Computed values

At the r2SCAN-D4//ωB97X-D3(BJ) level, the reaction ClF5(g) → ClF4(g) + F(g) (remark: not checked against measurements) shows a ΔE_diss(0 K) of 1.72 eV. According to ωB97M-V//ωB97X-D3(BJ), the gas-phase dissociation MgCl(NMe2) → MgCl + NMe2 (remark: not checked against measurements) has a ΔE_diss(0 K) of 2.88 eV.